Simulation summary

P-for-Si substitution near the SiO2/Si3N4 interface, mixed N/O coordination (1 N, 3 O), 0.9 Å inside a-SiO2 from interface 2
functional: HSE06
remark: one site in one model; a metastable level; this method missed its lab check
Fermi level above the amorphous SiO2 VBM at which charge states 0 and -1 have equal formation energy: 4.60 eV
Ec − E(0/-1), amorphous SiO2: 2.88 eV